Simulation summary

* Ti8C5 in R-3m, at 300 K: DFT (r2SCAN) (remark: metallic, and in good metals electrons carry most of the heat; the lattice part leaves out scattering by electrons, so may be too high) κ_e (Wiedemann–Franz, 300 K) 17 W/m-K, a-axis phonon thermal conductivity κ_ph 48 W/m-K, phonon thermal conductivity along b 48 W/m-K, LTC along the c-axis 29 W/m-K